{"formula": "alpha-germanium", "case": "nearest-neighbor Bi_Ge–V_Ge pair, at the measured lattice, charge 0, spin 1/2, about Cs symmetry, nucleus: Ge with 3 Ge at 2.47 to 2.50 Å, with the most spin, mean of 2 alike", "xc": "HSE06", "remark": "probably depends on the cell's size; sensitive to the k-mesh; rough, as it's sensitive to the k-mesh; the isotropic part lacks core polarization", "germanium-73 hyperfine tensor eigenvalue closest to zero [MHz]": -99.1, "intermediate-magnitude principal value of the ⁷³Ge hyperfine tensor [MHz]": -99.8, "⁷³Ge principal hyperfine coupling constant (largest in magnitude) [MHz]": -127}
{"formula": "zinc-blende SiGe", "sg": "F-43m, No. 216", "case": "Mn_Si, an ordered alloy, charge +1, spin 1, about Td symmetry, nucleus: Ge with 3 Si at 2.39 Å and 1 Mn at 2.51 Å, 2.51 Å from the atom with the most spin, mean of 4 alike", "xc": "HSE06", "remark": "may be spin-contaminated; the isotropic part lacks core polarization", "germanium-73 hyperfine tensor eigenvalue closest to zero [MHz]": 11.4, "intermediate-magnitude principal value of the ⁷³Ge hyperfine tensor [MHz]": 11.4, "⁷³Ge principal hyperfine coupling constant (largest in magnitude) [MHz]": 30.9}
{"formula": "wurtzite aluminium nitride", "case": "nearest-neighbor Ge_Al–Ti_Al pair, charge -1, spin 1/2, about Cs symmetry, nucleus: Ge with 3 N at 1.96 to 1.98 Å and 1 Ti at 2.62 Å, part of the defect, 2.62 Å from the atom with the most spin", "xc": "HSE06", "remark": "the isotropic part lacks core polarization", "germanium-73 hyperfine tensor eigenvalue closest to zero [MHz]": 48.2, "intermediate-magnitude principal value of the ⁷³Ge hyperfine tensor [MHz]": 49.8, "⁷³Ge principal hyperfine coupling constant (largest in magnitude) [MHz]": 52.4}